Simulation summary

Q: What does PBEsol give for PbSb2O6 (P-31m, No. 162) (-4.5% biaxial strain in the (0001) plane)?
A: The hole mass (harmonic mean over directions) is 0.601 m_e, the energy relative to the unstrained cell is 53.43 meV/atom and the mean in-plane stress, positive in tension is -13.05 GPa.

Task: estimate the rev-vdW-DF2 result for InAlO3 (R3c, No. 161) (-1.5% biaxial strain in the (0001) plane, other dimensions held).
Answer: hole mass (harmonic mean over directions) 2.277 m_e

Q: What does rev-vdW-DF2 give for HgO (P3_221, No. 154)?
A: The hole mass (harmonic mean over directions) is 1.655 m_e.

Task: estimate the PBEsol+U result for Cu2InAlO4 (P2/m, No. 10) (remark: doubtful).
Answer: hole mass (harmonic mean over directions) 1.296 m_e

Task: estimate the r2SCAN result for Cu3AgCd2Si2O4Te4 (C2, No. 5).
Answer: hole mass (harmonic mean over directions) 0.900 m_e

Q: What does SG4 give for Sn3SiO8 (C222, No. 21)?
A: The hole mass (harmonic mean over directions) is 3.074 m_e.

Q: What does PBEsol give for YInTi2O7 (Imma, No. 74) (remark: doubtful)?
A: The hole mass (harmonic mean over directions) is 0.988 m_e.

Q: What does TM give for MgB2GeO6 (R-3, No. 148) (+4.5% shear strain between [1-100] and [0001])?
A: The hole mass (harmonic mean over directions) is 1.488 m_e, the energy relative to the unstrained cell is 4.303 meV/atom and the shear stress is 3.567 GPa.